Q: What does PBEsol at r2SCAN's lattice give for the Si$_\text{Hf}$–S$_\text{O}$ center in m-hafnia (charge 0, at a 4-fold site of O, C1 symmetry, local vibrational mode: the only one, mainly a stretch of O-Si) (remark: its lab check passed, but had no case like this; may lie within the host's longitudinal optical band)?
A: The harmonic frequency is 822 cm⁻¹.